Calculated properties

With r2SCAN, we obtain for ThVN3 (C2/c, No. 15) (temperature: 300) a lattice thermal conductivity along the c axis at 300 K (BTE, r2SCAN) of 5.11 W/m-K.